When the gas-phase dissociative ionization e⁻ + Fe(chd)(CO)2 → Fe(chd)(CO)⁺ + CO + 2 e⁻ (chd: 1,3-cyclohexadiene) is calculated with ωB97M-V//ωB97X-D3(BJ) (remark: not checked against measurements; a ground state's spin is unsure), the thermochemical threshold at 0 K is 6.97 eV.
We ran ωB97M-V//ωB97X-D3(BJ) on the gas-phase dissociative electron attachment e⁻ + ZnH(SiH3) → Zn(SiH3)⁻ + H (remark: not checked against measurements) and found that its thermochemical threshold at 0 K is 1.95 eV.
We ran PBE0-D3(BJ)//ωB97X-D3(BJ) on the gas-phase ion-pair formation e⁻ + B(NMe3) → B⁻ + NMe3⁺ + e⁻ (remark: not checked against measurements) and found that its thermochemical threshold at 0 K is 8.18 eV.
We ran ωB97M-V//ωB97X-D3(BJ) on the gas-phase ion-pair formation e⁻ + RuO → Ru⁺ + O⁻ + e⁻ (remark: not checked against measurements; unsure, as CCSD(T) disagrees; includes a large, rough spin-orbit shift; an atom's spin-orbit lowering may be too small) and found that its thermochemical threshold at 0 K is 10.07 eV.
When the gas-phase ion-pair formation e⁻ + InMe2(tBu) → InMe(tBu)⁺ + CH3⁻ + e⁻ is calculated with PBE0-D3(BJ)//ωB97X-D3(BJ) (remark: not checked against measurements), the thermochemical threshold at 0 K is 8.23 eV.
We ran B2GP-PLYP-D3(BJ)//ωB97X-D3(BJ) on the GaI⁻ + O dissociation channel of electron attachment to an isolated GaOI molecule (remark: not checked against measurements) and found that its thermochemical threshold at 0 K is 2.86 eV.
When the gas-phase dissociative electron attachment e⁻ + Nb(NMe2)5 → Nb(NMe2)4⁻ + NMe2 is calculated with r2SCAN-D4//ωB97X-D3(BJ) (remark: not checked against measurements; a ground state's spin is unsure), the thermochemical threshold at 0 K is 2.35 eV.
When the polar dissociation of an isolated Sb(OH)3 molecule to Sb(OH)2⁺ and OH⁻ by electron impact is calculated with CCSD(T)//ωB97X-D3(BJ) (remark: not checked against measurements), the thermochemical threshold at 0 K is 9.51 eV.
When the reaction ZrCl4(g) + e⁻ → ZrCl3(g) + Cl⁻(g) is calculated with r2SCAN-D4//ωB97X-D3(BJ) (remark: not checked against measurements), the thermochemical threshold at 0 K is 1.37 eV.
We ran PBE0-D3(BJ)//ωB97X-D3(BJ) on the gas-phase dissociative ionization e⁻ + Ni(dmamp)2 → Ni(dmamp)⁺ + dmamp + 2 e⁻ (dmamp: 1-dimethylamino-2-methyl-2-propoxo) (remark: not checked against measurements) and found that its thermochemical threshold at 0 K is 10.46 eV.
We ran ωB97M-V//ωB97X-D3(BJ) on electron-impact ion-pair formation from gas-phase Ti(SH) giving Ti⁺ + SH⁻ (remark: not checked against measurements; unsure, as CCSD(T) disagrees) and found that its thermochemical threshold at 0 K is 7.42 eV.
When the gas-phase dissociative electron attachment e⁻ + SiMe2(OEt)2 → SiMe2(OEt)⁻ + OEt is calculated with ωB97M-V//ωB97X-D3(BJ) (remark: not checked against measurements; a structure keeps a stray imaginary mode), the thermochemical threshold at 0 K is 4.16 eV.
When the EI fragmentation AsO + e⁻ → O⁺ + As + 2e⁻ in the gas phase is calculated with B2GP-PLYP-D3(BJ)//ωB97X-D3(BJ) (remark: not checked against measurements), the thermochemical threshold at 0 K is 18.56 eV.
We ran B2GP-PLYP-D3(BJ)//ωB97X-D3(BJ) on the reaction Rh(O)H2(g) + e⁻ → Rh(O)H(g) + H⁻(g) (remark: not checked against measurements) and found that its thermochemical threshold at 0 K is 1.62 eV.
We ran r2SCAN-D4//ωB97X-D3(BJ) on the gas-phase dissociative ionization e⁻ + IrCp(CO)(NH3) → IrCp(CO) + NH3⁺ + 2 e⁻ (remark: not checked against measurements; a ground state's spin is unsure) and found that its thermochemical threshold at 0 K is 11.36 eV.
When the gas-phase dissociative electron attachment e⁻ + Si(OMe) → Si⁻ + OCH3 is calculated with CCSD(T)//ωB97X-D3(BJ) (remark: not checked against measurements), the thermochemical threshold at 0 K is 3.14 eV.